Simulation summary

compound  space group  method  V/N [Å^3/atom]
Ni47Ge16Si  No. 139  DFT (r2SCAN)  11
Mg3Ga2Se6  No. 146  r²SCAN+rVV10  26
Na6ScTa3Si6O24  No. 1  r²SCAN+rVV10  13
Cs2LiRuI6  No. 164  r²SCAN+rVV10  38